First-principles data

At the RPBE//r²SCAN+rVV10 level, the reaction GeCl2(g) → GeCl2* (addition to dangling bonds; the Ge atom bridges the two sites) at two neighbouring rebonded atoms at a step's foot (bare Si and bare Si) on clean Si(001)-2×1 with rebonded SB steps (4.73 nm² cell) (remark: not checked against measurements; a structure isn't fully relaxed; its electronic state is in doubt; the steps were kept buckled, though a level form with spins is lower in some methods) shows an energy of the product relative to the separated reactants of -1.39 eV. At the r²SCAN level, a Zn atom (neighbours O at 1.93, 1.97, 1.98 and 2.04 Å; nearest metal Ga at 2.88 Å) in amorphous phase of InGaZnO4 (270 K/ps quench) (defect-free, melt-quenched sample 5) (remark: not checked against measurements; a learned potential made the glass) shows an initial-state Zn 1s core-level binding energy shift relative to the Zn average in the defect-free film of 0.59 eV. According to transition-state theory on optB88-vdW//r²SCAN+rVV10, the reaction N-H* + Hf(NMe2)4 → N-Hf(NMe2)3* + HNMe2 (Hf(NMe2)4 = tetrakis(dimethylamido)hafnium) at a full inhibitor layer of CF3COOH (bound by CF3COOH + NH2* → C2O2F3* + NH3; 3.4 per nm²), less one molecule per cell, on amorphous Si3N4 with 4.3 NH2 and 4.3 NH per nm² (1.16 nm² cell, gas at 10 Pa) (remark: not checked against measurements; its edge-sharing tetrahedra may be unusually reactive; one patch of a glass that a learned potential made; the slab has a lower form; with estimated vibrations) has a log10 of the net turnover frequency in s⁻¹ at 150 °C, neglecting competing reactions of -2.8, a log10 of the net turnover frequency in s⁻¹ at 250 °C, neglecting competing reactions of -3.4 and a log10 of the net turnover frequency in s⁻¹ at 350 °C, neglecting competing reactions of -3.8. According to HISS, interstitial H near the interface of Hf0.5Zr0.5O2/SiO2 on Si(001) (2.0 Å into the amorphous Hf0.5Zr0.5O2 from interface 3, the second interface of SiO2 with Hf0.5Zr0.5O2, bonded to 1 O at charge +1, bonded to 1 Hf + 1 Zr at charge -1) (remark: one site in one model; shallow levels aren't counted; its depth differs with its charge) has a q(E_F = E_VBM), Si of 1 e and a stable defect charge at the n-type limit of the Si gap (E_F = E_CBM) of -1 e.